First-principles data

1. Co2Pd14S7 (P-43m): DFT (r2SCAN) incompressibility 139 GPa
2. Y2ZrS5 (Pnma): r²SCAN+rVV10 incompressibility 93 GPa